Computed values

Formula, Symmetry, System, Theory, Remark, Result
(112̄0)-plane 180° domain wall of wz-Al₀.₇₅₀Mg₀.₁₂₅Ti₀.₁₂₅N, -, "armchair IDB, one randomly generated alloy supercell, N = 240 sites", r2SCAN on r2SCAN+rVV10 geometries, not checked against measurements, areal energy density of the domain wall 249 mJ/m²; average activation energy per unit wall area for moving a flat domain wall by one step 217 mJ/m²
RuAl, "Pm3̄m, no. 221", "freestanding (111) thin film (t = 1.12 nm), 13-atomic-layer slab, Al termination on both surfaces, 300 K, current ∥ [101̄]", PBEsol + non-self-consistent spin-orbit coupling on rescaled r2SCAN geometries, not checked against measurements, conductance per unit width in the ballistic limit (Fermi energy shifted by -0.2 eV) 11.6 G₀/nm; conductance per unit width in the ballistic limit (Fermi energy shifted by -0.1 eV) 10.5 G₀/nm; conductance per unit width in the ballistic limit (Fermi energy shifted by +0.1 eV) 8.76 G₀/nm; conductance per unit width in the ballistic limit (Fermi energy shifted by +0.2 eV) 7.54 G₀/nm